Formula, System, Method, Remark, Final-state (screening) contribution to the Al 2p3/2 binding energy shift from the substrate line [eV]
partially F-terminated AlN(0001) (three F to every four top Al atoms), "surface Al atom (bonded to 3 N, and to Cl of the adsorbate; 1.9 Å below the adsorbate-free surface's top heavy atom) beside reacted SiH2Cl2 (split into ClH2Si (on Al and F) and Cl (on Al)), adsorption density 1.00 nm⁻²", r2SCAN ΔSCF on r2SCAN+rVV10 geometries, "its lab check passed, but had no case like this; the slab has an unscreened polarization field; other products may be lower", 0.10